Cu2In2S3Te in C2, +1.2% shear strain between [100] and [010] by PET-MAD-S 1.6+D3(BJ) (machine-learned potential) (remark: without LO-TO splitting) -> highest-frequency Γ mode without LO–TO splitting 311 cm⁻¹
Sr2SnSe3 in #164 by MACE-MPA-0 (machine-learned potential) -> elastic modulus C44 33.92 GPa, Hill-averaged Poisson ratio 0.248, polycrystalline P-wave velocity 3.991 km/s, transverse elastic wave velocity in the polycrystal 2.310 km/s, elastic-constant Debye temperature T_D 244.2 K
Mg2CdHgTe4 in Pm by rSCAN (remark: doubtful: it includes the strain energy of another functional's geometry) -> ΔE_f -0.64 eV/atom
TaMo2N3 in #38 by optB88-vdW -> ΔE_f -0.78 eV/atom